| Compound | Method | Result |
|---|---|---|
| ZnIn2Se4(001) (I-4)/Ge(100) (Fd-3m) heterostructure, coincidence cell 3 | r2SCAN+rVV10 with HSE06 band edges | valence band offset (film relative to the substrate) -1.32 eV; conduction band offset (film relative to the substrate) -0.177 eV |
| Si(111)–LaGe interface | r2SCAN | specific interfacial energy 0.235 J m⁻² |
| Cu3Au(111) (Pm-3m)/Gd2BiO2(001) (I4/mmm) stack, coincidence cell 3 | r2SCAN+rVV10 | work of separation W_sep 2.77 J m⁻²; minimum atom–atom distance between film and substrate 2.79 Å; work function difference (film minus the substrate) 0.865 eV |
| BaMgF4(010) (Cmc21)/BaSnO3(100) (Pm-3m) stack, coincidence cell 3 | r2SCAN+rVV10 | work of separation W_sep 1.14 J m⁻²; minimum atom–atom distance between film and substrate 2.08 Å; potential step due to the interface dipole 0.897 eV |
| Pnma Sb2Se3(100) on P4mm PbTiO3(100) | r2SCAN+rVV10 with HSE06 band edges | valence band offset (film relative to the substrate) 0.195 eV; conduction band offset (film relative to the substrate) -1.32 eV |
| Lu3Si5 on Ga2AsP(001) | r2SCAN | specific interfacial energy -0.178 J m⁻² |
| ZrN(100) (Fm-3m)/LuMg(100) (Pm-3m) stack | r2SCAN+rVV10 | work of separation W_sep 2.18 J m⁻²; minimum atom–atom distance between film and substrate 2.31 Å; work function difference (film minus the substrate) -1.09 eV |
| Ge(110)–YGe interface | r2SCAN | specific interfacial energy 0.744 J m⁻² |
| P63/mmc WS2(0001) on Pnma CaSc2O4(100) | r2SCAN+rVV10 with HSE06 band edges | valence band offset (film relative to the substrate) 0.352 eV; conduction band offset (film relative to the substrate) -3.34 eV |
| Gd2Sn2O7(110) (Fd-3m)/CdS(110) (F-43m) stack | r2SCAN+rVV10 | work of separation W_sep 0.565 J m⁻²; minimum atom–atom distance between film and substrate 2.18 Å; potential step due to the interface dipole -0.453 eV |
| InGaP2(110)–Cr3Si interface | r2SCAN | specific interfacial energy 1.67 J m⁻² |
| CdPSe3/SnS2 vdW heterojunction | r2SCAN+rVV10 with HSE06 band edges | conduction band offset (top layer relative to the bottom layer) 1.05 eV |